SnHgLi₂S₃Te (#8)
functional: hybrid DFT (HSE06)
atomic volume: 25.0 Å³ per atom

InNiRh₂C (#123)
functional: DFT-PBEsol
atomic volume: 12.7 Å³ per atom

Y3Ni2Si2 (Immm)
functional: r²SCAN+rVV10
atomic volume: 19.9 Å³ per atom

ordered AlGaSe₀.₂₅S₀.₂₅Te₂.₅ (#1)
functional: PET-OMAD-S (machine-learned potential)
atomic volume: 29.4 Å³ per atom

Zn₂SnCdTe₄ (#82)
functional: hybrid DFT (HSE06)
atomic volume: 34.4 Å³ per atom

ZnNi₄Sc₅ (#123)
functional: DFT (r2SCAN)
atomic volume: 16.2 Å³ per atom

CrCsTe₂ (#12)
functional: DFT-PBEsol
atomic volume: 31.1 Å³ per atom

ordered Hf₀.₅Zr₁.₅NiGeSi (#8)
functional: DFT-PBEsol
atomic volume: 16.0 Å³ per atom

MgAg2Zn6 (C2/m)
functional: PET-OMat-S (machine-learned potential)
remark: doubtful: it relaxed to a cell whose proportions differ from the given one's by over 8%
atomic volume: 16.1 Å³ per atom

BiSnAu₂In (#12)
functional: SOGGA
atomic volume: 24.1 Å³ per atom

Hf3S2SeTe3 (R3)
functional: rVV10
atomic volume: 27.6 Å³ per atom

SeS₃ (#1)
functional: rev-vdW-DF2
atomic volume: 25.2 Å³ per atom

Y2Se3 (R-3c)
functional: hybrid DFT (HSE06)
atomic volume: 28.7 Å³ per atom

Bi₅InMg₆ (#2)
functional: DFT (r2SCAN)
atomic volume: 27.5 Å³ per atom

PtAgO2 (P2/m)
functional: DFT-PBEsol
atomic volume: 13.4 Å³ per atom

laurionite-type SrHOI
functional: hybrid DFT (HSE06)
atomic volume: 22.6 Å³ per atom

Sc₄AsTe₂Se₂ (#12)
functional: hybrid DFT (HSE06)
atomic volume: 24.4 Å³ per atom

ordered Cd₀.₅Hg₀.₅Se₀.₅Te₀.₅ (#26)
functional: MACE-MPA-0 (machine-learned potential)
atomic volume: 33.6 Å³ per atom

ScY₃O₆ (#148)
functional: DFT (r2SCAN)
atomic volume: 14.1 Å³ per atom

BiZn₂Ba₄Sb₃ (#8)
functional: PET-OMat-S (machine-learned potential)
atomic volume: 38.0 Å³ per atom

Cr₃Ta₄ (#191)
functional: HISS
atomic volume: 15.1 Å³ per atom

InRh₃ (#194)
functional: DFT-PBEsol
atomic volume: 15.0 Å³ per atom

CdPb₂SeTe₂ (#156)
functional: DFT (r2SCAN)
atomic volume: 30.6 Å³ per atom

Al₂PdAgMg (#2)
functional: MACE-MPA-0 (machine-learned potential)
atomic volume: 17.1 Å³ per atom